crystal, space group, system, method, remark, shortest center-to-vertex distance in the P coordination polyhedron [Å], distance from P to its farthest first-shell neighbor [Å]
Ga6Al2NP7, Pm, -, DFT (PBE), -, 2.345, 2.430
Al6P2As3Sb, Cm, -, DFT (PBE), -, 2.401, 2.428
cristobalite-type BPO4, "I-4, No. 82", "+1% uniaxial strain along [100], other dimensions held", r2SCAN meta-GGA, doubtful, 1.527, 1.528
AlIn3PAs3, "Pm, No. 6", -, DFT (PBE), -, 2.396, 2.601
In2Ga2PSbAs2, "C2, No. 5", -, DFT (PBE), -, 2.408, 2.590
In6P4SbAs, "C2, No. 5", -, DFT (PBE), -, 2.588, 2.619
MnZnPI, Cm, -, DFT (PBE), -, 2.254, 2.417